## monoclinic-phase HfO₂ (1̄11), bare prior to replacing O with 2 F (0.8 per square nanometre), recoil ejection of HfF2 from the surface, whole-group outward normal kick of HfF₂ (shared ligands counted), surface bonds 5 Hf-O + 3 F-Hf, Hf depth 1.23 Å below the highest atom, 1.31 nm² cell at 0 K
PBEsol on r2SCAN geometries results
remark: not checked against measurements
frozen-atom removal energy (to take neutral HfF2 far away with every atom frozen): 21.08 eV

## initially bare TiN(100), then modified (added H: 5.6 per nm²), recoil ejection of TiH from the surface, kick along the outward normal to the group TiH as a whole with ligands that it shared with its neighbours, which has 4 Ti-N and 3 H-Ti bonds to the surface and whose Ti lies 2.37 Å below the highest atom, 0.71 nm² cell at 0 K
PBEsol on r2SCAN geometries results
remark: not checked against measurements
frozen-atom removal energy (to take neutral TiH far away with every atom frozen): 10.25 eV

## clean W(110) + 7.1 O/nm², recoil ejection of W from the surface, outward normal recoil of W (10 W-W, 2 W-O surface bonds, depth 1.15 Å below the top atom), cell area 0.85 nm², 0 K
r2SCAN+rVV10 on r2SCAN geometries results
remark: the same calculation in r2SCAN missed its lab check on differences between elements' cohesive energies; may be of another electronic state than r2SCAN's; the free atom's calculated spin isn't the real one's
frozen-atom removal energy (to take neutral W far away with every atom frozen): 11.79 eV

## fluorinated α-Al2O3(1-102), with 8.2 terminal F and 8.2 bridging F per nm², recoil ejection of AlF3 from the surface, kick along the outward normal to the group AlF3 as a whole with ligands that it shared with its neighbours, which has 3 Al-O and 4 F-Al bonds to the surface and whose Al lies 1.57 Å below the highest atom, 1.22 nm² cell at 0 K
PBEsol on r2SCAN geometries results
remark: not checked against measurements
frozen-atom removal energy (to take neutral AlF3 far away with every atom frozen): 10.50 eV